DFT results

With DD-PBE0 on HSE06 geometries, we obtain for an Ir(Si) center in 4H-silicon carbide (P63mc, hexagonal) (4H polytype, charge -2, spin 3/2, on the hexagonal site of Si, about C3v symmetry, nucleus: C with 4 Si at 1.88 to 1.90 Å, 4.77 Å from the atom with the most spin, mean of 3 alike) an isotropic ¹³C hyperfine coupling a of 6.79 MHz, an axial ¹³C hyperfine coupling b (A∥ = a + 2b) of 0.73 MHz and a net spin on the atom (in its Voronoi cell) of 0.021 electrons.

With PBEsol on HSE06 geometries, we obtain for Na on C's site in C (Fd-3m) (charge -1, spin 1, about C2v symmetry, nucleus: C with 4 C at 1.47 to 1.55 Å, 1.47 Å from the atom with the most spin, mean of 6 alike) (remark: not a gapped ground state in this method) an isotropic ¹³C hyperfine coupling a of -6.86 MHz, an axial ¹³C hyperfine coupling b (A∥ = a + 2b) of -0.59 MHz and a net spin on the atom (in its Voronoi cell) of 0.004 electrons.